Task: estimate the r²SCAN+rVV10 result for the (1 1 0) surface plane of ZrSnO4 (zirconium tin oxide) (C2/c) (9.2 Å thick film) (remark: doubtful: it includes the strain energy of another functional's geometry).
Answer: surface energy 1.68 J m-2

Q: What does LAK give for the (1 1 0) surface plane of KNa2P (potassium sodium phosphide) (Fm-3m) (7.6 Å thick film) (remark: doubtful: it includes the strain energy of another functional's geometry)?
A: The surface energy is 0.50 J m-2.

Task: estimate the r²SCAN+SOC result for the (0 1 0) surface plane of TlHfS2F (P2_1/m) (3.6 Å thick film).
Answer: EA 3.94 eV

Task: estimate the PBEsol+SOC result for the (1 1 0) surface plane of intermetallic TiMnFePt (F-43m) (4.2 Å thick film) (remark: doubtful).
Answer: surface energy 2.16 J m-2

Q: What does HSE06 hybrid DFT give for aluminum substituting for boron in CsB3H3 (Fm-3m) (1 of 24 replaced) (remark: doubtful: it includes the strain energy of another functional's geometry)?
A: The ΔE_sub is 1.95 eV.

Q: What does DFT-LDA give for Si substituting for Al in GeAl2O4 (Ama2) (1 in 12)?
A: The total spin moment ms of the cell is 1 μ_B and the max. atomic spin moment ms is 0.585 μ_B.

Q: What does r²SCAN+SOC give for BaCuAs (barium copper arsenide) (P2_13)?
A: The conduction-band effective mass is 0.55 mₑ.

Task: estimate the PBEsol+D3(BJ) result for Ga substituting for Si in MgLa2SiO6 (R-3) (1 in 4) (remark: doubtful: the moment doesn't fit the electron count, so bands are partly filled on this k-mesh).
Answer: total spin moment ms of the cell 0.644 μ_B and max. atomic spin moment ms 0.028 μ_B

Q: What does HISS give for the (11-20) surface plane of Li4SrAs2 (lithium strontium arsenide) (R-3m) (6.6 Å thick film)?
A: The EA is 2.99 eV.

Q: What does DFT-LDA give for BaCo2O3 (P2/m)?
A: The electronic density of states near the Fermi level (within about 0.4 eV) is 0.895 states/eV per atom, the degree of spin polarisation around EF is -64.59 % and the max. atomic spin moment ms is 1.424 μ_B.

Q: What does HISS give for the (11-20) surface plane of intermetallic MgSc2Pd4Sn (R-3m) (9.1 Å thick film)?
A: The work function Φ is 3.90 eV.

Q: What does rev-vdW-DF2 give for a slab model of the (11-20) surface of intermetallic TiAuAl (~11 Å thick)?
A: The electronic density of states near the Fermi level (within about 0.2 eV) is 1.076 states/eV per atom.

Q: What does DFT (PBEsol) give for AgCuZn2 (R-3m)?
A: The V/N is 14.0 Å³/atom.

Task: estimate the HSE06 hybrid DFT result for a (0001) film of Mg4IrCu2 (about 14 Å thick (on the ordered crystal's own axes)).
Answer: calculated electronic band gap 0.00 eV

Q: What does PET-OMAD-S+D3(BJ) (machine-learned potential) give for phosphorus substituting for tin (site 2 of 4) in Sn2GeSi2 (P1) (1 of 12 replaced)?
A: The ΔE_sub is 0.14 eV.

Q: What does DFT (PBEsol) give for Ag substituting for Pt (next to 8 Ni and 4 Pt) in Fe3Pt2Pd2Ni3 (P4mm) (25% Ag)?
A: The lattice parameter along the a axis is 2.654 angstrom, the c is 17.99 angstrom, the avg. dopant–NN distance (12 neighbors) is 2.649 angstrom and the volume change per atom is 0.492 %.

Task: estimate the PET-OMAD-S (machine-learned potential) result for Al2PSb (Pmn2_1).
Answer: ΔEf -0.29 eV per atom

Task: estimate the DFT (PBEsol) result for arsenic substituting for germanium in C38-type MnAlGe (1 of 8 replaced) (remark: doubtful).
Answer: total spin moment ms of the cell 13.27 μ_B

Q: What does BEEF-vdW give for the (0 0 1) surface plane of intermetallic NbW6Mo5 (Immm) (13.4 Å thick film)?
A: The work function Φ is 4.80 eV.

Task: estimate the HSE06+BSE result for an isolated sheet of InGaSe2 (indium gallium selenide) (Pmma) (1-layer slab).
Answer: binding energy Eb of the lowest-energy direct exciton 0.520 eV

Q: What does optB88-vdW give for a neutral Hf vacancy (site 2 of 2) in YSc2Hf3N6 (C2/m) (36-atom cell)?
A: The electronic density of states near the Fermi level (within about 0.4 eV) is 0.193 states/eV per atom.

Q: What does HSEsol give for Mn5FeGeGa (Amm2)?
A: The total magnetic moment per atom is 2.45 μ_B/atom.

Task: estimate the HSE06 hybrid DFT result for the (110) surface of Mg2ZnS2Se (Cmc21) (6.0 Å film).
Answer: surface energy 0.47 J m-2

Task: estimate the EAM (force field) result for intermetallic CoPt2Ni3 (Cm).
Answer: GH 59.93 GPa, VRH Young's modulus 163.5 GPa, Poisson's ratio (Hill) 0.364, longitudinal sound velocity vl (polycrystalline) 4.396 km s⁻¹, transverse wave speed cT in a polycrystalline solid 2.033 km s⁻¹ and Debye temperature (elastic) 298.4 K